Computed values

triclinic CuAs2O6 in P-1 was studied in GGA-PBEsol (remark: doubtful), where its mean electron effective mass equals 5.65 electron masses.
Within vdW-DF-cx, orthorhombic NaS (disodium disulfide) in Cmce is found to have a mean electron effective mass of 0.63 electron masses.
Within r²SCAN, AlGaSb2O8 in Cm is found to have a mean electron effective mass of 0.31 electron masses.
Within GGA-PBEsol, orthorhombic Ca2MnO3 in Immm (+2.4% uniaxial strain along [010]) is found to have a mean electron effective mass of 1.31 electron masses.
monoclinic CsBi4Te6 (caesium bismuth telluride) in C2/m was studied in HSEsol, where its mean electron effective mass equals 0.23 electron masses.
Within r2SCAN+D3(BJ), C3H5N9 in P-1 (-1% biaxial strain in the (001) plane) is found to have a mean electron effective mass of 2.34 electron masses.
Within r²SCAN, Cd2AsN3 in Cmc21 is found to have a mean electron effective mass of 0.13 electron masses.
cubic MgBe3Se4 in P-43m (-3% biaxial strain in the (001) plane) was studied in GGA-PBEsol, where its mean electron effective mass equals 0.42 electron masses.
Within rVV10, C10H8BrN3O2 in P21/m (remark: doubtful) is found to have a mean electron effective mass of 7.43 electron masses.
Within r²SCAN, Na2TlInCl4 in Imma is found to have a mean electron effective mass of 0.55 electron masses.
Within r²SCAN, monoclinic ordered Mg0.5Cd0.25Zn0.25S in Cm (Cm order) is found to have a mean electron effective mass of 0.22 electron masses.
tetragonal Rb2GeClBr5 in I4mm (+1.6% biaxial strain in the (001) plane) was studied in r²SCAN, where its mean electron effective mass equals 0.41 electron masses.
monoclinic C22H18B2 in P2_1/c was studied in r2SCAN+D4 (remark: doubtful), where its mean electron effective mass equals 2.04 electron masses.
Y4S3O4 in Amm2 (at 1.5 GPa) was studied in SCAN, where its mean electron effective mass equals 0.39 electron masses.
Within LDA+U, CaNi3SiGe3O12 in R-3 is found to have a mean electron effective mass of 3.85 electron masses.
Within r²SCAN, orthorhombic CsGaTe2 in Ama2 (+1.5% shear strain between [100] and [001]) is found to have a mean electron effective mass of 0.76 electron masses.
Within mBJ, monoclinic Ag5Se2Cl in C2/m is found to have a mean electron effective mass of 0.30 electron masses.
Within HSE, orthorhombic Sr2CaSe3 in Cmcm (+1.12% shear strain between [001] and [010]) (remark: doubtful) is found to have a mean electron effective mass of 0.53 electron masses.
Within EV93, monoclinic Sr2Bi2O2S3 in C2/m is found to have a mean electron effective mass of 0.48 electron masses.
Within GGA-PBEsol, hexagonal SrPtO3 in P6_322 (remark: doubtful: the result may have an error that comes from the set-up or the analysis) is found to have a mean electron effective mass of 1.58 electron masses.
monoclinic C5FeO5 in C2/c (at 0.5 GPa) was studied in rVV10, where its mean electron effective mass equals 4.51 electron masses.
Within r²SCAN, orthorhombic C10H6P4O4 in Fmmm is found to have a mean electron effective mass of 0.18 electron masses.
Within r²SCAN, rhombohedral MgBe2Zn2S5 in R3m (-1% biaxial strain in the (10-10) plane) is found to have a mean electron effective mass of 0.43 electron masses.
Within GGA-PBEsol, InNbO4 in P2/c is found to have a mean electron effective mass of 1.09 electron masses.